First-principles data

ωB97X run on trigonal BaVZnF6 (P312, No. 149) finished: largest local magnetic moment (spin contribution) = 2.694 μ_B